{"formula": "anatase TiO2", "sg": "#141", "case": "nickel incorporated on the titanium sublattice, overall spin moment 0 μB when the defect charge is 0, 1 μB when it is -1", "xc": "DD-r2SCAN", "remark": "the same atoms are lower as another defect; such barriers missed their lab check, and real ones can be far lower", "Marcus capture barrier (electron capture at charge 0) [eV]": 0.84}
{"formula": "AlAs (aluminum arsenide)", "case": "tellurium–hydrogen defect pair (Te_As–H_i), charge 0, C3v symmetry, local vibrational mode: the 2nd highest of 2, a bend or wag of H across its bond to Al, 2-fold degenerate", "xc": "r2SCAN meta-GGA", "share of the mode's kinetic energy (on the defect's H)": 0.96}
{"formula": "methylated silica glass (SiCOH) with three Si atoms per methyl group (simulation cell Si30C10O55H30)", "case": "reaction Si-O + H2S → Si-SH + H-O of one molecule with one Si-O bond, breaking one 1.63 Å bond, chosen for its low saddle-point energy, between an attacked Si with 4 O ligands and a leaving O linking 2 Si at an angle of 126°", "xc": "r2SCAN on r2SCAN+rVV10 geometries", "remark": "barely checked against measurements; the glass is a bond-switching model; probably about 0.2 eV too low, to judge by coupled cluster on molecules", "transition-state energy (relative to the free gas and the empty glass) [eV]": 1.51, "activation barrier (from the molecule's lowest state beside the bond) [eV]": 1.73}
{"formula": "triclinic Ge4SeS3", "sg": "#2", "case": "vanadium incorporated on the germanium sublattice, ordered compound, not a random alloy, Wyckoff site 2i, 3 × S at d_avg = 2.44 Å", "xc": "HSE06 hybrid DFT", "remark": "this charge state isn't settled", "distance from the V atom to its nearest neighbour, S (charge 0) [Å]": 2.47, "displacement of the V atom from the lattice site (charge 0) [Å]": 0.73, "distance from the V atom to its nearest neighbour, S (charge -1) [Å]": 2.46, "displacement of the V atom from the lattice site (charge -1) [Å]": 0.79}
{"formula": "GaAs", "sg": "F-43m", "case": "Bi on As's site at the As core of the Frank partial of vacancy type, Burgers vector 1/3⟨111⟩, line along ⟨110⟩, fault plane (111), lowest core structure found, one defect per 16.0 Å of line", "xc": "r2SCAN meta-GGA", "remark": "this method missed its lab check in Si; the clean core has a lower form, which was corrected for", "binding energy to the dislocation (positive if they attract, Fermi level 0.09 eV above the valence band) [eV]": 1.36, "binding energy to the dislocation (positive if they attract, Fermi level 0.85 eV above the valence band) [eV]": 0.83}
{"formula": "elementary step SiICH3* → CH3* + SiI* over Mo/Si-terminated MoSi2(110) (tetragonal phase)", "xc": "harmonic transition-state theory on RPBE//rev-vdW-DF2", "log10 of the forward rate constant in s⁻¹ (200 °C)": -7.1, "log10 of the forward rate constant in s⁻¹ (300 °C)": -3.6, "log10 of the forward rate constant in s⁻¹ (400 °C)": -1.2, "log10 of the backward rate constant in s⁻¹ (300 °C, per site at unit coverages)": 1.3}
{"formula": "cubic intermetallic ScAl", "sg": "#221", "case": "Au dissolved, chemical-potential range limited by precipitation of the pure elements or by vacancies forming spontaneously, without other compounds as competing phases", "xc": "RPBE on r2SCAN geometries", "remark": "the same calculation in r2SCAN missed its lab check; this route is in doubt", "equilibrium activation energy of diffusion by Sc vacancies, from its most stable site (Sc-rich) [eV]": 3.59, "equilibrium activation energy of diffusion by Al vacancies, from its most stable site (Sc-rich) [eV]": 2.65, "equilibrium activation energy of diffusion by Sc vacancies, from its most stable site (Al-rich) [eV]": 1.14, "equilibrium activation energy of diffusion by Al vacancies, from its most stable site (Al-rich) [eV]": 3.66}
{"formula": "B-Nb2O5", "sg": "C2/c", "case": "N on O's site, on the 8f site with 2 Nb neighbours at a mean 1.94 Å", "xc": "DD-RSH-CAM", "remark": "an unsure finite-size correction; this method missed its lab check", "transition level above valence band (+7/+5) [eV]": 2.20, "transition level below conduction band (+7/+5) [eV]": 2.62}
{"formula": "Si4O5N2 on Si(001)", "case": "Si atom (bonded to 1 H at 1.47 Å, 2 O at 1.64 to 1.68 Å and 1 N at 1.76 Å; bonded to the added H; 1.7 Å into the amorphous Si4O5N2 from the interface) at an O vacancy with added H (charge 0; spin moment 1 μB; 0.3 Å into the amorphous Si4O5N2 from the interface) in a stack", "xc": "r2SCAN ΔSCF on HSE06 geometries", "remark": "atoms' shifts narrowly missed their lab check; one small model of the interface; the mean of any spin-split line; the frozen core made Si's shifts 12% too large in test molecules", "core-level Si 2p binding-energy shift (relative to the same atom without the defect) [eV]": -0.65}
{"formula": "HfO2:(Y,V) in the polar Pca2₁ phase, on 6.25% and 6.25% of cation sites respectively", "case": "stress-free, single Hf28Y2V2O64 special quasirandom structure, collective polarization reversal through the Pbcm intermediate with oxygen crossing the cation planes", "xc": "r2SCAN+rVV10", "remark": "not checked against measurements", "switching barrier [meV per formula unit]": 134.5, "energy of the reversed state relative to the start, with the dopants left in place [meV per formula unit]": 6.6, "spontaneous polarization (half the charge switched along c) [μC/cm²]": 74.1}
{"formula": "the reaction O3* → O2* + O* on Ir(111) precovered with 1.2 (EtCp) per nm²", "case": "1.61 nm² cell", "xc": "optB88-vdW//rev-vdW-DF2", "remark": "the same calculation in rev-vdW-DF2 missed its lab check on clean surfaces' barriers; no saddle, as the path falls straight to the products", "energy of the proposed path's top above the separately adsorbed products [eV]": 2.11, "energy of the proposed path's top relative to the gas-phase reactant [eV]": -3.02}
{"formula": "near-interface Ga dangling bond with three N back-bonds at SiO2 on both polar faces of Al0.25Ga0.75N", "case": "0.6 Å into the Al0.25Ga0.75N from interface 1, the metal face, (0001), of Al0.25Ga0.75N against SiO2, total charge 0, reaction: among the atoms of Ga-H + NH3, a step that breaks Ga-H, Ga-O and N-H and forms Al-N, Al-H, Ga-O and H-H", "xc": "HISS", "remark": "one path at one site in one model; a more direct path may be much lower; the H2 is bound to the site; not checked against measurements", "energy of the transition state relative to the neutral passivated site alone and NH3 in the gas [eV]": 0.23}
{"formula": "tetragonal (P42/nmc) HfO2:Tb with Tb at a cation-site fraction of 6.25% and compensating V_O at an O-site fraction of 1.56%", "case": "zero pressure, one Hf30Tb2O63 SQS", "xc": "r2SCAN meta-GGA", "remark": "the same calculation in r2SCAN+rVV10 missed its lab check; the tetragonal cell has distorted in this method", "energy relative to the polar Pca21 phase [meV per formula unit]": 38.1}
{"formula": "MgO (magnesium oxide)", "case": "scandium–scandium defect pair (Sc_Mg–Sc_Mg), ground-state configuration in each charge state", "xc": "DD-r2SCAN", "remark": "the pair may not be bound; not checked against measurements", "transition level above valence band (+2/+1) [eV]": 6.33, "pressure coefficient of the transition level's height above the valence band (+2/+1) [meV/GPa]": -5, "pressure coefficient of the transition level's depth below the conduction band (+2/+1) [meV/GPa]": 70}
{"formula": "ZrSiO4", "sg": "I41/amd", "case": "Y on Zr's site next to a vacancy of O, charge +1", "xc": "r2SCAN meta-GGA", "Bader charge of O (mean over 2 atoms 3.3 Å from the defect's centre) [e]": -1.49, "Bader charge of O (mean over 2 atoms 3.4 Å from the defect's centre) [e]": -1.48, "Bader charge of Si (one atom 3.5 Å from the defect's centre) [e]": 3.16, "Bader charge of O (one atom 3.6 Å from the defect's centre) [e]": -1.52, "Bader charge of O (one atom 3.9 Å from the defect's centre) [e]": -1.45, "Bader charge of O (one atom 4.5 Å from the defect's centre) [e]": -1.48}
{"formula": "single Ca atom adsorbed on a free-standing 1H-MoS2 monolayer containing one substitutional Re at one Mo site", "xc": "rev-vdW-DF2 on r2SCAN+rVV10 geometries", "remark": "the same calculation in r2SCAN+rVV10 missed its lab check", "binding energy (at its deepest site, against the free atom, positive if bound) [eV]": 1.69, "energy relative to the free atom (at the transition state for passing through) [eV]": 3.97, "energy relative to an adatom on the pristine sheet (at its deepest site) [eV]": -0.33, "energy relative to an adatom on the pristine sheet (at the transition state for passing through) [eV]": 5.32}
{"formula": "amorphous-phase In2O3", "case": "In atom (bonded to 6 O at 2.11 to 2.39 Å), melt-quench model no. 5, without defects", "xc": "r2SCAN with semicore states", "remark": "such values missed their lab check, which had only other elements; a learned potential made the glass", "quadrupole coupling C_Q of ¹¹⁵In [MHz]": -135}
{"formula": "amorphous In-Ga-Zn-O (In:Ga:Zn = 1:3:2)", "case": "nearest metal to an H on metal at an O vacancy holding one H (charge -1; with two electrons trapped on metals)", "xc": "LAK ΔSCF on r2SCAN geometries", "remark": "not checked against measurements; a learned potential made the glass; without the cell's charged background, about 0.2 eV higher per unit of positive charge; some sites may ionize in a larger cell; some sites include a lasting rearrangement of the glass; most sites are probably less stable than at charge +1", "core-level Ga 2p binding-energy shift (relative to its element's mean in the defect-free film, mean over 15 sites where that is Ga) [eV]": -0.16, "core-level Ga 2p binding-energy shift (relative to its element's mean in the defect-free film, lowest of 15 sites where that is Ga) [eV]": -0.50, "core-level Ga 2p binding-energy shift (relative to its element's mean in the defect-free film, highest of 15 sites where that is Ga) [eV]": 0.17, "core-level Ga 2p binding-energy shift (relative to its element's mean in the defect-free film, mean over the 11 sites where it's bonded to 3 O and 1 H) [eV]": -0.21, "core-level Ga 2p binding-energy shift (relative to its element's mean in the defect-free film, mean over the 4 sites where it's bonded to 4 O and 1 H) [eV]": -0.03}
{"formula": "HfF4(100)", "case": "ligand transfer F* + SiHCl(CH3)2 → Cl* + SiHF(CH3)2, which hands Cl to a top Hf atom (originally bonded to 6 F), 1.52 nm² cell", "xc": "HSE06-D3(BJ)//r2SCAN+rVV10", "remark": "r2SCAN+rVV10 missed its lab check on barriers; a more strongly bound state lies off this path", "overall barrier (largest rise from any state to a later one, desorption included) [eV]": 0.84}
{"formula": "bare monoclinic HfO2(-111) slab", "case": "one impact of a neutral 25 eV Br atom, normal impact, aimed 0.1 Å from the top Hf atom, perpendicular distances of the path 1.69 Å to O level with the top and 0.10 Å to Hf 0.9 Å below the top, slab temperature 0 K", "xc": "RPBE molecular dynamics", "remark": "not checked against measurements; one trajectory, not a mean", "greatest depth of the Br (below the host's highest atom, negative above it) [Å]": -0.63, "greatest recoil energy of any of the slab's atoms [eV]": 16.61}
{"formula": "reaction SiH3Cl* → SiH2Cl* + H* on Si-terminated NbSi2(10-12) precovered with 3.9 N(CH3)2 per nm²", "case": "A = 1.53 nm²", "xc": "harmonic transition-state theory on rev-vdW-DF2", "remark": "this method missed its lab check on clean surfaces' barriers; the layer rearranges into a higher form than its reference, and a lower one may exist; any barrier to entering the layer is left out", "log10 of the reaction probability per collision from the gas (300 °C, if the layer doesn't block it)": -2.1}
{"formula": "cubic Y2O3", "case": "nitrogen–vacancy defect pair (N_O–V_O), charge 0, C1 symmetry, atom: the defect's N, with 4 Y as neighbours", "xc": "r2SCAN meta-GGA", "on-site force constant (stiffest axis, with all other atoms held) [eV/Å²]": 17.8, "on-site force constant (middle axis, with all other atoms held) [eV/Å²]": 10.9, "on-site force constant (softest axis, with all other atoms held) [eV/Å²]": 10.4}
{"formula": "O interstitial in an amorphous In-Ga mixed oxide (In:Ga = 1:1 by moles of metal)", "case": "site stable as a peroxide at charge 0, O coordinated by Ga (1.94 Å) and In (2.27 Å), its partner O by Ga (1.89 Å) and Ga (2.07 Å), with EF at the CBM and the chemical potential taken from ½O2", "xc": "HSE06 hybrid DFT", "remark": "a learned potential made the glass; not checked against measurements, and a related check on crystals missed; one site in one model", "formation energy (charge 0) [eV]": 0.82, "formation energy (charge -2) [eV]": -0.43}
{"formula": "cubic MgZn7Se8 (magnesium zinc selenide)", "sg": "#216", "case": "ruthenium incorporated on the magnesium sublattice, atomically ordered alloy", "xc": "HSE06 hybrid DFT", "distance from the Ru atom to its nearest neighbour, Se (charge +2) [Å]": 2.35, "displacement of the Ru atom from the lattice site (charge +2) [Å]": 0.03, "distance from the Ru atom to its nearest neighbour, Se (charge +1) [Å]": 2.38, "displacement of the Ru atom from the lattice site (charge +1) [Å]": 0.08, "distance from the Ru atom to its nearest neighbour, Se (charge -1) [Å]": 2.51, "displacement of the Ru atom from the lattice site (charge -1) [Å]": 0.01}